Simulation summary

crystal  symmetry  functional  result
FeLiNaI5  C2/c  r2SCAN+U+rVV10  magnitude of the Fe spin magnetic moment with spin-orbit coupling 3.79 μB
IrNi14Mn  Amm2  r²SCAN  magnitude of the Mn spin magnetic moment with spin-orbit coupling 3.44 μB; magnitude of the Ir spin magnetic moment with spin-orbit coupling 0.45 μB; total m_s (with SOC) 14.22 μB per formula unit
Cr2ScNa3Te6  C2/m  r2SCAN+rVV10  magnitude of the Cr spin magnetic moment with spin-orbit coupling 3.20 μB
YbNiIr  Imma  r²SCAN  magnitude of the Yb spin magnetic moment with spin-orbit coupling 0.19 μB; total m_s (with SOC) 0.22 μB per formula unit
Yb5Si4  Pnma  r²SCAN  magnitude of the Yb spin magnetic moment with spin-orbit coupling 0.24 μB; total m_s (with SOC) 1.29 μB per formula unit
Pt3VTa2  Pmma  r²SCAN  magnitude of the V spin magnetic moment with spin-orbit coupling 1.66 μB
Sc5Pt2Te2  Cmce  r²SCAN  magnitude of the Sc spin magnetic moment with spin-orbit coupling 0.13 μB
Pu2UAcO8  Pmmm  r²SCAN  magnitude of the U spin magnetic moment with spin-orbit coupling 0.70 μB; magnitude of the Pu spin magnetic moment with spin-orbit coupling 3.55 μB; total m_s (with SOC) 8.63 μB per formula unit
IrNi8Sc3  R3m  r²SCAN  magnitude of the Ir spin magnetic moment with spin-orbit coupling 0.42 μB; total m_s (with SOC) 2.57 μB per formula unit
Am4ZrO10  R-3m  r²SCAN  magnitude of the Am spin magnetic moment with spin-orbit coupling 4.61 μB; total m_s (with SOC) 19.35 μB per formula unit
WV2S6  C2/m  r2SCAN+rVV10  magnitude of the V spin magnetic moment with spin-orbit coupling 0.86 μB
CeLi2RbI6  R3  r2SCAN+U  magnitude of the Ce spin magnetic moment with spin-orbit coupling 1.02 μB; total m_s (with SOC) 0.99 μB per formula unit
YbNaAs2O7  C2  r²SCAN  magnitude of the Yb spin magnetic moment with spin-orbit coupling 0.87 μB; total m_s (with SOC) 0.92 μB per formula unit
UPa2Na2Se6  C2/m  r2SCAN+rVV10  magnitude of the Pa spin magnetic moment with spin-orbit coupling 1.00 μB; magnitude of the U spin magnetic moment with spin-orbit coupling 2.44 μB
Pd15Fe4Te  P4/mmm  r²SCAN  magnitude of the Fe spin magnetic moment with spin-orbit coupling 3.57 μB; total m_s (with SOC) 17.87 μB per formula unit
Fr2NbIBr5  I4mm  r2SCAN+rVV10  magnitude of the Nb spin magnetic moment with spin-orbit coupling 0.70 μB; total m_s (with SOC) 1.00 μB per formula unit
Sr2CmMoO6  P2_1/c  r2SCAN+U  size of the spin moment μ_S per curium atom with spin-orbit interaction included 6.09 μB; magnitude of the Mo spin magnetic moment with spin-orbit coupling 0.53 μB
Ni5Pt2Cu  I4/mmm  r²SCAN  magnitude of the Ni spin magnetic moment with spin-orbit coupling 0.77 μB; magnitude of the Pt spin magnetic moment with spin-orbit coupling 0.29 μB; total m_s (with SOC) 4.09 μB per formula unit
Ba2Ti3Ir4O18  P21/c  r²SCAN  magnitude of the Ir spin magnetic moment with spin-orbit coupling 0.38 μB
Ta2CrO5N  Cmmm  r2SCAN+U  magnitude of the Cr spin magnetic moment with spin-orbit coupling 2.45 μB
WBi3O7  C2  r2SCAN+U  magnitude of the W spin magnetic moment with spin-orbit coupling 0.37 μB
PuMg2RbCl8  P-1  r2SCAN+rVV10  magnitude of the Pu spin magnetic moment with spin-orbit coupling 4.53 μB; total m_s (with SOC) 4.85 μB per formula unit
Re2CrSr4O12  R-3m  r2SCAN+U  magnitude of the Cr spin magnetic moment with spin-orbit coupling 2.28 μB; magnitude of the Re spin magnetic moment with spin-orbit coupling 0.18 μB; total m_s (with SOC) 2.06 μB per formula unit
WAgBa2O6  C2/m  r²SCAN  magnitude of the Ag spin magnetic moment with spin-orbit coupling 0.39 μB